Fe1 O4 Sb1 [I4₁md, No. 109], ε_biax = -1.2% in the (001) plane; PBEsol; net magnetic moment 0.0 μB per atom
Ba1 Bi2 N2 [I4/mmm, No. 139]; PET-MAD-S 1.6 (machine-learned potential); lowest optical phonon at the zone centre (negative if imaginary) -44.16 cm⁻¹
ScGaBr6 [Fm-3m]; r²SCAN (remark: doubtful); mean electron effective mass 0.25 electron masses
Ir1 Mn1 Ru1 Ti1 [P4₂/mmc, No. 131]; HSE03; density of states within about 0.2 eV of the Fermi level 0.421 states/eV per atom; spin polarisation near the Fermi level 75.10 %; largest spin moment on one atom 4.073 μB
Cu2 Ge1 S1 Te2 [Imm2, No. 44]; r²SCAN; longest distance from Te to its first shell of neighbours 2.618 Å
Co3 Cu1 Pt3 [Cm, No. 8], strained +4.5% in shear between [001] and [010]; HSE06 (remark: doubtful: the run may have ended in a false, metastable or unconverged electronic or spin state); net magnetic moment 1.0 μB per atom
C3 Ti1 V3 [R3m, No. 160], ε_biax = -1.5% in the (0001) plane; r²SCAN; lattice constant a 2.926 Å; lattice constant c 28.43 Å; density 5.595 g/cm³; mean distance to the nearest neighbour 2.034 Å; shortest distance from V to its first shell of neighbours 1.972 Å; longest distance from V to its first shell of neighbours 2.105 Å
Co1 In3 [P4₂/mnm, No. 136], ε_biax = +0.8% in the (100) plane; PBEsol; density of states within about 0.4 eV of the Fermi level 0.443 states/eV per atom; energy relative to the unstrained cell 1.241 meV/atom; mean in-plane stress, positive in tension 1.214 GPa
Li1 Lu1 Ni1 Sn1 [F4̄3m, No. 216]; LDA; hole mass (harmonic mean over directions) 0.290 m_e
ZnCdTe2 [P-4m2], -3% uniaxial strain along [110]; r²SCAN; mean electron effective mass 0.10 electron masses
Ca1 F6 Si1 [R3̄, No. 148]; PBEsol; lowest optical phonon at the zone centre (negative if imaginary) 75.78 cm⁻¹; onset of strong absorption (10 per μm) 8.826 eV; reflectance at 589 nm 2.760 %; refractive index at 589 nm 1.398; extinction coefficient at 589 nm 0.000; refractive index at 193 nm 1.485
Hg3 S1 Te3 Zn1 [R3m, No. 160], strained +1.8% in shear between [112̄0] and [0001]; PBEsol; energy relative to the unstrained cell 0.289 meV/atom; shear stress 0.174 GPa
C₆H₁₈AlCl₃N₂ [Pnma, No. 62], [100] axis strained uniaxially by +1%; optB88-vdW (remark: doubtful); hole mass (harmonic mean over directions) 3.195 m_e
SnBi4S7 [Cm], -3% uniaxial strain along [100]; HSE06; longest distance from S to its first shell of neighbours 3.167 Å; mean transverse strain 0.901 %
Ba1 O6 Rh2 [P3̄1m, No. 162]; SevenNet-0 (machine-learned potential); volume 15 Å³ per atom
Be1 Cd1 Ge1 P4 Sn1 [I4̄, No. 82]; MACE-MPA-0 (machine-learned potential); formation energy -0.1 eV per atom